First-principles data

* CCHCHCHC on the (111) surface of iridium precovered with 5.8 oxygen atoms per nm², slab cell with a surface area of 1.03 nm²: rev-vdW-DF2 (remark: the layer rearranges into a higher form than its reference, and a lower one may exist) shortest bond from adsorbate C to surface Ir 1.98 Å, longest C-C bond length within the adsorbate 1.41 Å, C-H bond length within the adsorbate 1.09 Å